PBE0 run on Au2ZnSiTe4 (I-42m) finished: V/N = 29.4 Å3/atom
HSE06 run on PbMg2H6 (P4/mmm) finished: V/N = 12.7 Å3/atom